Simulation summary

AlMe2(OiPr) adsorbed on hydroxylated bixbyite In2O3(111), with 3.4 bridging OH per nm², associative (non-dissociative) adsorption at 0.56 nm⁻² / rev-vdW-DF2//r2SCAN+rVV10 (remark: not checked against measurements; counts from the monomer, though the vapour can be largely dimers) / adsorption energy (negative if bound): -2.52 eV
TiBr4 adsorbate on TiN(111) capped with a saturated NH layer in place of the next N layer, associative (non-dissociative) adsorption at 1.08 nm⁻² / vdW-DF2 (remark: not checked against measurements; an idealized termination) / adsorption energy (negative if bound): -1.03 eV
HCHO* on Mo(110) with C5H5 preadsorbed at 2.3 nm⁻², 1.75 nm² of surface per periodic cell / optB88-vdW//rev-vdW-DF2 (remark: the same calculation in rev-vdW-DF2 missed its lab check on clean surfaces) / adsorption energy E_ads (negative = bound): -2.32 eV
SiH2Cl2 adsorbed on bare diamond(100), with symmetric dimers (2×1), coverage 0.99 per nm², intact / r2SCAN+rVV10 (remark: this method missed its lab check; a lower magnetic state wasn't used; at best metastable, as a reacted form is lower in r2SCAN+rVV10) / adsorption energy (negative if bound): -0.41 eV
ClF3 adsorbed on fluorinated anatase TiO2(101), with 5.2 terminal F and 5.2 bridging F per nm², associative (non-dissociative) adsorption at 0.86 nm⁻² / rev-vdW-DF2//r2SCAN+rVV10 (remark: not checked against measurements) / adsorption energy (negative if bound): -0.22 eV
ZrCl4 adsorbed on AlN(0001), with OH on three in four of the top Al atoms and H2O on the rest, coverage 1.00 per nm², intact / r2SCAN+rVV10 (remark: not checked against measurements; partly dissociated, with a bond stretched by over 18%; the slab has an unscreened polarization field; the surface is metastable, as it has a lower form; a bond of the surface opens) / adsorption energy (negative if bound): -2.20 eV
BCl3 adsorbed on bare amorphous Al2O3, coverage 0.90 per nm², intact / rev-vdW-DF2//r2SCAN+rVV10 (remark: not checked against measurements; one small patch, and a learned potential made the glass; at best metastable, as a reacted form is lower in r2SCAN+rVV10; a bond of the surface opens) / adsorption energy (negative if bound): -1.93 eV
CHF3 adsorbed on GaN(0001), with NH2 on three in four of the top Ga atoms and NH3 on the rest, coverage 0.95 per nm², intact / HSE06-D3//r2SCAN+rVV10 (remark: not checked against measurements; the slab has an unscreened polarization field) / adsorption energy (negative if bound): -0.21 eV
Ti(C6H6)2/C54-TiSi2(111) (Si termination, I precoverage 5.5 nm⁻²), 1.82 nm² of surface per periodic cell / RPBE//rev-vdW-DF2 (remark: the same calculation in rev-vdW-DF2 missed its lab check on clean surfaces) / adsorption energy E_ads (negative = bound): 0.21 eV
SiH4 on tetragonal MoSi2(112), Si-terminated, precovered with PF3 (4.0 nm⁻²), 1.24 nm² of surface per periodic cell / r2SCAN+rVV10//rev-vdW-DF2 (remark: the same calculation in rev-vdW-DF2 missed its lab check on clean surfaces; the surface itself rearranges; the layer rearranges into a lower form than its reference; an adsorbed state may be short-lived; the layer has a lower arrangement that the search missed; the search may have missed a lower arrangement of the layer) / adsorption energy E_ads (negative = bound): -0.35 eV / change in adsorbate binding energy from the clean surface (positive = weakened, negative = strengthened): -0.13 eV
AlH3(N(CH3)3) adsorbed on Al/Cu-terminated θ-CuAl2(101) / RPBE//rev-vdW-DF2 (remark: the same calculation in rev-vdW-DF2 missed its lab check; a bond is so stretched that an adsorbate may be little more than its pieces) / adsorption energy E_ads (negative = bound): -0.29 eV / formation energy taking Al(s), CH4(g), NH3(g) and H2(g) as the reference states: 3.08 eV
CF4(ads) on freestanding ML-WS2, associative (non-dissociative) adsorption at 0.72 nm⁻² / ωB97M-V//r2SCAN+rVV10 (remark: not checked against measurements) / adsorption energy (negative if bound): -0.20 eV